DFT results

At the TPSS level, IrKS2 (P63/mmc, #194) shows a direction-averaged hole mass mh (harmonic mean) of 0.979 m₀. At the PBEsol level, GaSrAs (P3m1, #156) (remark: doubtful: the gap is so narrow that the bands may be inverted) shows a direction-averaged hole mass mh (harmonic mean) of 0.266 m₀. According to r2SCAN, CoAsS4 (C2/m, #12) has a direction-averaged hole mass mh (harmonic mean) of 0.891 m₀. At the LDA level, PbGe4SSe4 (R3m, #160) (remark: doubtful: the gap is so narrow that the bands may be inverted) shows a direction-averaged hole mass mh (harmonic mean) of 0.191 m₀. At the PBEsol level, AuRb2Cl (P4/mmm, #123) shows a direction-averaged hole mass mh (harmonic mean) of 0.364 m₀, an arithmetic mean of the Voigt and Reuss shear moduli of 10.74 GPa, a Young's modulus E in the Hill approximation of 26.88 GPa, an elastic modulus C11 of 31.85 GPa and an elastic modulus C12 of 9.81 GPa. At the LDA level, HgMgS2 (R-3m, #166) shows a direction-averaged hole mass mh (harmonic mean) of 0.945 m₀. According to r2SCAN+D3(BJ), KLu2TaO6 (C2/m) (remark: doubtful) has a direction-averaged hole mass mh (harmonic mean) of 2.026 m₀. At the PBEsol level, Zn5MgSe6 (P3m1, #156) shows a direction-averaged hole mass mh (harmonic mean) of 0.300 m₀, an arithmetic mean of the Voigt and Reuss shear moduli of 24.40 GPa, a Young's modulus E in the Hill approximation of 64.60 GPa, an elastic modulus C11 of 96.40 GPa and an elastic modulus C12 of 47.02 GPa.